PbZn(BO3)I (P3) by at 0 K, r²SCAN -> largest clamped electro-optic coefficient 10.48 pm/V, maximum clamped electro-optic figure of merit n³r 70.9 pm/V, maximum clamped n³r/ε (ε along the applied field) 9.17 pm/V
YMgAu2 (Fm-3m) by r²SCAN, for the best-conducting or the mean polarisation -> ħω_p of the lowest plasmon (most conductive polarisation or polarisation average) 11.86 eV
ZnGaSiAs3 (Cm) by r²SCAN+rVV10 -> average effective mass of the heavier carrier 0.27 m_e
SrCa2Pt (Cmcm) by DFT (r2SCAN) -> mean atomic volume 33.0 Å3/atom
Cs2Mo3O10 (C2/c), temperature: 300 by Boltzmann equation in r²SCAN -> r2SCAN Boltzmann-equation mean phonon linewidth relative to frequency at 300 K 26.0 %
CaMgZr2N4 (R3m) by r²SCAN, of the electrons alone, at long wavelengths -> RI 2.748, birefringence δ 0.400
BaPbLuTaO6 (R3) by DFT (r2SCAN) -> net magnetic moment μ 0.00 μB per atom
MgBeGa2Te5 (P1) by DFT (r2SCAN) -> theoretical Eg^dir 1.96 eV
HfTi2N (Cmmm) by DFT (r2SCAN) -> net magnetic moment μ 0.00 μB per atom
BaYZn3GaO7 (P63mc) by r²SCAN+rVV10 -> E_form -2.45 eV atom⁻¹
Tl2MgCl4 (I4/mmm) by r²SCAN+rVV10 -> density ρ 5.03 g/cm³, formation energy ΔEcp relative to the most competing phases 20 meV atom⁻¹, cohesive energy per atom 3.33 eV atom⁻¹
ThAu2P2 (I41/amd) by DFT (r2SCAN) -> density ρ 10.39 g/cm³, formation energy ΔEcp relative to the most competing phases 76 meV atom⁻¹, cohesive energy per atom 4.64 eV atom⁻¹, DOS at EF 0.01 per eV per atom
Ti2CoOs (Fm-3m) by DFT (r2SCAN) -> mean atomic volume 14.1 Å3/atom
Ga2O3 (gallium oxide) (Cc) by DFT (r2SCAN) -> net magnetic moment μ 0.00 μB per atom
Sr(N3)2 (Ccce) by r²SCAN, of the electrons alone, at long wavelengths -> RI 1.651, birefringence δ 0.440
RbBa(CO3)F (Imm2) by DFT (r2SCAN) -> E_form -2.56 eV atom⁻¹
Li2HgBeF6 (C2) by hybrid DFT (HSE06) -> theoretical Eg^dir 5.76 eV
wurtzite-stannite Cu2CdSiS4 by r²SCAN+rVV10 -> net magnetic moment μ 0.00 μB per atom
BaInGeH (P3m1) by hybrid DFT (HSE06) -> theoretical Eg^dir 0.86 eV
Rb2TlSn3F9 (P3c1) by at 0 K, r²SCAN -> largest clamped electro-optic coefficient 2.65 pm/V, maximum clamped electro-optic figure of merit n³r 11.9 pm/V, maximum clamped n³r/ε (ε along the applied field) 1.43 pm/V
MgNi4O5 (I4/m) by PET-OMat, Reuss's bound at 300 K (on a structure that the potential relaxed and DFT didn't) -> MLFF Reuss bound on the bulk modulus at T = 300 K 177 GPa
V3CP (Cmcm) by DFT (r2SCAN) -> density ρ 5.81 g/cm³, formation energy ΔEcp relative to the most competing phases 11 meV atom⁻¹, cohesive energy per atom 5.80 eV atom⁻¹, DOS at EF 0.69 per eV per atom
SbSeS (P3m1) by DFT (r2SCAN) -> density ρ 4.91 g/cm³, cohesive energy per atom 2.82 eV atom⁻¹, DOS at EF 0.581 per eV per atom
ZnIn2SeS3 (P21/m) by DFT (r2SCAN) -> mean atomic volume 24.6 Å3/atom
ordered K0.5Na0.5CaCl3 (R3) by r²SCAN, an upper bound -> polar well depth 19.5 meV atom⁻¹, polarisation reversal barrier 19.5 meV atom⁻¹
LiNbO3-type MgTiO3 (R3c) by DFT (PBEsol) -> maximum longitudinal piezoelectric constant e33 2.93 C/m², highest longitudinal piezoelectric charge constant 20.3 pC/N, maximum longitudinal piezoelectric voltage coefficient 72.8 mV m/N, maximum shear piezoelectric coefficient 40.5 pC/N, hydrostatic piezoelectric charge coefficient 7.1 pC/N, maximum thickness-extensional electromechanical coupling k_t² 14.6 %
CsIr2Bi2 (I4/mmm), wavelength: 633, thickness: 10 by r²SCAN, from the optical spectrum -> intraband plasma energy ħω_p 3.01 eV
LiCu3Be2 (P4/mmm) by DFT (r2SCAN) -> E_form -0.06 eV atom⁻¹
RbTlTeO3 (P21/c) by r²SCAN+rVV10 -> mean atomic volume 20.7 Å3/atom
CaScO2 (R-3m) by r²SCAN, from the Fermi surface -> directionally averaged Drude plasma energy 5.01 eV
Ba3Ti2GeO9 (Cm) by DFT (r2SCAN) -> E_form -3.06 eV atom⁻¹
NaLaGe4 (P-3m1) by DFT (r2SCAN) -> mean atomic volume 24.3 Å3/atom